| crystal | space group | case | theory | remark | energy relative to the C222 order with 67% unlike pairs [meV/atom] |
|---|---|---|---|---|---|
| orthorhombic TiSi2O6 | C222, #21 | C222 site ordering, fraction of unlike pairs = 33% | PBE0 | doubtful: it includes the strain energy of another functional's geometry | 15.10 |